Simulation summary

According to DFT-r2SCAN, GaTi6Sb (Pm-3) has a bare plasma frequency ωpl of 2.19 eV, an rms Fermi velocity ⟨v_F²⟩^(1/2) of 1.79 ×10⁵ m/s and a resistivity–mean free path product (ρλ) of 19.6 ×10⁻¹⁶ Ω m².

According to DFT-r2SCAN, PdNiAs6 (C2/m) has a bare plasma frequency ωpl of 3.39 eV, an rms Fermi velocity ⟨v_F²⟩^(1/2) of 3.90 ×10⁵ m/s, a resistivity–mean free path product (ρλ) of 18.2 ×10⁻¹⁶ Ω m², a minimum plasma frequency of 3.28 eV, a largest intraband plasma frequency of 3.48 eV and a best-axis ρλ of 17.4 ×10⁻¹⁶ Ω m².

At the DFT-r2SCAN level, Hf4Co2In4Sn (P2/m) shows a bare plasma frequency ωpl of 2.86 eV, an rms Fermi velocity ⟨v_F²⟩^(1/2) of 3.97 ×10⁵ m/s, a resistivity–mean free path product (ρλ) of 26.5 ×10⁻¹⁶ Ω m², a minimum plasma frequency of 2.15 eV, a largest intraband plasma frequency of 3.63 eV and a best-axis ρλ of 18.6 ×10⁻¹⁶ Ω m².

According to DFT-r2SCAN, YV2Fe10 (Immm) has a bare plasma frequency ωpl of 3.01 eV, an rms Fermi velocity ⟨v_F²⟩^(1/2) of 3.06 ×10⁵ m/s, a resistivity–mean free path product (ρλ) of 19.8 ×10⁻¹⁶ Ω m², a minimum plasma frequency of 2.64 eV, a largest intraband plasma frequency of 3.35 eV and a best-axis ρλ of 16.5 ×10⁻¹⁶ Ω m².

At the DFT-r2SCAN level, Ti5SiSb3 (P63/mcm) shows a bare plasma frequency ωpl of 2.10 eV, an rms Fermi velocity ⟨v_F²⟩^(1/2) of 2.38 ×10⁵ m/s, a resistivity–mean free path product (ρλ) of 29.3 ×10⁻¹⁶ Ω m², a minimum plasma frequency of 1.83 eV, a largest intraband plasma frequency of 2.57 eV and a best-axis ρλ of 21.0 ×10⁻¹⁶ Ω m².

According to r²SCAN+rVV10, La2MgSb4 (P-4m2) has a bare plasma frequency ωpl of 3.47 eV, an rms Fermi velocity ⟨v_F²⟩^(1/2) of 7.57 ×10⁵ m/s, a resistivity–mean free path product (ρλ) of 39.0 ×10⁻¹⁶ Ω m², a minimum plasma frequency of 0.61 eV, a largest intraband plasma frequency of 4.22 eV and a best-axis ρλ of 26.4 ×10⁻¹⁶ Ω m².

According to DFT-r2SCAN, Co5Mn2V (I4/mmm) has a bare plasma frequency ωpl of 2.83 eV, an rms Fermi velocity ⟨v_F²⟩^(1/2) of 2.44 ×10⁵ m/s, a resistivity–mean free path product (ρλ) of 15.9 ×10⁻¹⁶ Ω m², a minimum plasma frequency of 2.79 eV, a largest intraband plasma frequency of 2.92 eV and a best-axis ρλ of 15.6 ×10⁻¹⁶ Ω m².

According to DFT-r2SCAN, La3Al5 (Cmcm) has a bare plasma frequency ωpl of 2.07 eV, an rms Fermi velocity ⟨v_F²⟩^(1/2) of 2.56 ×10⁵ m/s, a resistivity–mean free path product (ρλ) of 31.9 ×10⁻¹⁶ Ω m², a minimum plasma frequency of 1.82 eV, a largest intraband plasma frequency of 2.23 eV and a best-axis ρλ of 27.2 ×10⁻¹⁶ Ω m².

According to DFT-r2SCAN, Au4MgCa2Sr (R-3m) has a bare plasma frequency ωpl of 4.21 eV, an rms Fermi velocity ⟨v_F²⟩^(1/2) of 5.10 ×10⁵ m/s, a resistivity–mean free path product (ρλ) of 16.2 ×10⁻¹⁶ Ω m², a minimum plasma frequency of 3.89 eV, a largest intraband plasma frequency of 4.36 eV and a best-axis ρλ of 15.1 ×10⁻¹⁶ Ω m².

According to DFT-r2SCAN, Nb2Ti3C4 (C2/m) has a bare plasma frequency ωpl of 3.06 eV, an rms Fermi velocity ⟨v_F²⟩^(1/2) of 3.71 ×10⁵ m/s, a resistivity–mean free path product (ρλ) of 20.5 ×10⁻¹⁶ Ω m², a minimum plasma frequency of 2.52 eV, a largest intraband plasma frequency of 3.58 eV and a best-axis ρλ of 15.4 ×10⁻¹⁶ Ω m².

At the DFT-r2SCAN level, RhGd2LiO6 (P21/c) shows a bare plasma frequency ωpl of 0.64 eV, an rms Fermi velocity ⟨v_F²⟩^(1/2) of 1.01 ×10⁵ m/s, a resistivity–mean free path product (ρλ) of 131 ×10⁻¹⁶ Ω m², a minimum plasma frequency of 0.44 eV, a largest intraband plasma frequency of 0.77 eV and a best-axis ρλ of 92.5 ×10⁻¹⁶ Ω m².

At the DFT-r2SCAN level, MgCo4B4 (Cmme) shows a bare plasma frequency ωpl of 2.26 eV, an rms Fermi velocity ⟨v_F²⟩^(1/2) of 2.32 ×10⁵ m/s, a resistivity–mean free path product (ρλ) of 23.6 ×10⁻¹⁶ Ω m², a minimum plasma frequency of 1.39 eV, a largest intraband plasma frequency of 3.33 eV and a best-axis ρλ of 11.1 ×10⁻¹⁶ Ω m².

At the DFT-r2SCAN level, HfIr6Si4 (P-6m2) shows a bare plasma frequency ωpl of 2.55 eV, an rms Fermi velocity ⟨v_F²⟩^(1/2) of 2.85 ×10⁵ m/s, a resistivity–mean free path product (ρλ) of 24.8 ×10⁻¹⁶ Ω m², a minimum plasma frequency of 2.41 eV, a largest intraband plasma frequency of 2.81 eV and a best-axis ρλ of 24.0 ×10⁻¹⁶ Ω m².

At the DFT-r2SCAN level, Zn11AgCa (C2/m) shows a bare plasma frequency ωpl of 6.11 eV, an rms Fermi velocity ⟨v_F²⟩^(1/2) of 8.02 ×10⁵ m/s, a resistivity–mean free path product (ρλ) of 11.5 ×10⁻¹⁶ Ω m², a minimum plasma frequency of 5.49 eV, a largest intraband plasma frequency of 6.90 eV and a best-axis ρλ of 10.0 ×10⁻¹⁶ Ω m².

According to DFT-r2SCAN, Pd12ScY3 (P4/mmm) has a bare plasma frequency ωpl of 4.44 eV, an rms Fermi velocity ⟨v_F²⟩^(1/2) of 5.69 ×10⁵ m/s and a resistivity–mean free path product (ρλ) of 16.4 ×10⁻¹⁶ Ω m².

At the DFT-r2SCAN level, GaPdRhHf (F-43m) shows a bare plasma frequency ωpl of 4.76 eV, an rms Fermi velocity ⟨v_F²⟩^(1/2) of 4.82 ×10⁵ m/s and a resistivity–mean free path product (ρλ) of 11.0 ×10⁻¹⁶ Ω m².

According to DFT-r2SCAN, AlGaPdSr (R3m) has a bare plasma frequency ωpl of 4.92 eV, an rms Fermi velocity ⟨v_F²⟩^(1/2) of 6.50 ×10⁵ m/s, a resistivity–mean free path product (ρλ) of 15.1 ×10⁻¹⁶ Ω m², a minimum plasma frequency of 2.68 eV, a largest intraband plasma frequency of 5.73 eV and a best-axis ρλ of 11.8 ×10⁻¹⁶ Ω m².

According to r²SCAN+rVV10, AuSrBa (P3m1) has a bare plasma frequency ωpl of 3.00 eV, an rms Fermi velocity ⟨v_F²⟩^(1/2) of 3.76 ×10⁵ m/s, a resistivity–mean free path product (ρλ) of 22.2 ×10⁻¹⁶ Ω m², a minimum plasma frequency of 2.78 eV, a largest intraband plasma frequency of 3.40 eV and a best-axis ρλ of 18.1 ×10⁻¹⁶ Ω m².

At the DFT-r2SCAN level, Rh6FeCr (P4/mmm) shows a bare plasma frequency ωpl of 5.43 eV, an rms Fermi velocity ⟨v_F²⟩^(1/2) of 4.39 ×10⁵ m/s, a resistivity–mean free path product (ρλ) of 8.01 ×10⁻¹⁶ Ω m², a minimum plasma frequency of 5.05 eV, a largest intraband plasma frequency of 5.61 eV and a best-axis ρλ of 7.82 ×10⁻¹⁶ Ω m².

According to DFT-r2SCAN, ZnNi3La2Ge4 (P-4m2) has a bare plasma frequency ωpl of 4.41 eV, an rms Fermi velocity ⟨v_F²⟩^(1/2) of 5.47 ×10⁵ m/s, a resistivity–mean free path product (ρλ) of 14.4 ×10⁻¹⁶ Ω m², a minimum plasma frequency of 3.07 eV, a largest intraband plasma frequency of 4.95 eV and a best-axis ρλ of 11.4 ×10⁻¹⁶ Ω m².

According to DFT-r2SCAN, Au4Ag3Pt (I4/mmm) has a bare plasma frequency ωpl of 6.76 eV, an rms Fermi velocity ⟨v_F²⟩^(1/2) of 10.3 ×10⁵ m/s, a resistivity–mean free path product (ρλ) of 11.5 ×10⁻¹⁶ Ω m², a minimum plasma frequency of 6.71 eV, a largest intraband plasma frequency of 6.87 eV and a best-axis ρλ of 11.2 ×10⁻¹⁶ Ω m².

At the DFT-r2SCAN level, TiZrSc2O (P4/mmm) shows a bare plasma frequency ωpl of 2.08 eV, an rms Fermi velocity ⟨v_F²⟩^(1/2) of 1.90 ×10⁵ m/s, a resistivity–mean free path product (ρλ) of 25.4 ×10⁻¹⁶ Ω m², a minimum plasma frequency of 1.84 eV, a largest intraband plasma frequency of 2.49 eV and a best-axis ρλ of 20.5 ×10⁻¹⁶ Ω m².

According to DFT-r2SCAN, GaInAg2Ba (Imm2) has a bare plasma frequency ωpl of 4.26 eV, an rms Fermi velocity ⟨v_F²⟩^(1/2) of 6.95 ×10⁵ m/s, a resistivity–mean free path product (ρλ) of 20.2 ×10⁻¹⁶ Ω m², a minimum plasma frequency of 3.94 eV, a largest intraband plasma frequency of 4.51 eV and a best-axis ρλ of 17.3 ×10⁻¹⁶ Ω m².

At the DFT-r2SCAN level, PtLaGe (P-6m2) shows a bare plasma frequency ωpl of 3.97 eV, an rms Fermi velocity ⟨v_F²⟩^(1/2) of 4.32 ×10⁵ m/s, a resistivity–mean free path product (ρλ) of 15.4 ×10⁻¹⁶ Ω m², a minimum plasma frequency of 2.99 eV, a largest intraband plasma frequency of 4.38 eV and a best-axis ρλ of 13.7 ×10⁻¹⁶ Ω m².